WC run on beta1-Ni3Si, biaxially strained by +2% in the (001) plane, cell otherwise fixed (remark: doubtful) finished: density of states within about 0.2 eV of the Fermi level = 0.473 states/eV per atom
r2SCAN+rVV10 run on NbSTe (P-6m2) finished: density of states within about 0.2 eV of the Fermi level = 1.093 states/eV per atom